DFT results

## In$_{2}$Ga$_{2}$N$_{3}$Sb (No. 6)
hybrid DFT (HSE06) results
formation enthalpy: 0.07 eV atom⁻¹

## Ca$_{2}$LaSe$_{3}$ (No. 71)
hybrid DFT (HSE06) results
bulk modulus B$_{0}$: 58 GPa